Calculated properties

According to r²SCAN, a W-for-Ga substitution in gallium arsenide (charge state -1) (remark: such values missed their lab check; one k-point can split like atoms by about 0.3 eV) has an initial-state As 3d core-level binding-energy shift relative to the perfect crystal, averaged over 4 atoms 2.4 Å from the defect center of -0.51 eV.

According to r²SCAN, the H-Be pair (H$_{\mathrm{i}}$–Be$_{\mathrm{B}}$) in c-boron arsenide (charge state 0) (remark: such values missed their lab check; one k-point can split like atoms by about 0.3 eV) has an initial-state As 3d ΔBE referenced to the defect-free host (1 atom, distance to defect center 2.0 Å, algebraic minimum over 2 nonequivalent sites at that distance) of -0.22 eV, an initial-state ΔE$_B$(As 3d) w.r.t. perfect crystal (one atom at r = 2.0 Å from defect center, higher-valued of 2 site types at this r) of 0.53 eV, an initial-state As 3d core-level binding-energy shift relative to the perfect crystal, averaged over 2 atoms 2.5 Å from the defect center of -0.55 eV, an initial-state As 3d core-level binding-energy shift relative to the perfect crystal, averaged over 2 atoms 3.5 Å from the defect center of 0.08 eV and an initial-state As 3d core-level shift ΔE$_B$ with respect to the perfect crystal for the atom at 5.0 Å from the defect centre of 0.16 eV.